| Compound | Symmetry | System | Method | E_surf [J/m^2] |
|---|---|---|---|---|
| Sc3GaO | P6_3/mmc | (10-10) slab, 15.8 Å slab | SevenNet-l3i5 (machine-learned potential) | 1.10 |